First-principles data

HSE06 run on F on O's site in amorphous InGaZnO4 (cooled at 270 K/ps), Fermi level at the conduction band minimum, against ½F2 and ½O2 (remark: a learned potential made the glass; not checked against measurements; some of its traps are shallow in r2SCAN, and may ionise in a larger cell) finished: standard deviation of the formation energy over sites, charge state -1 = 0.44 eV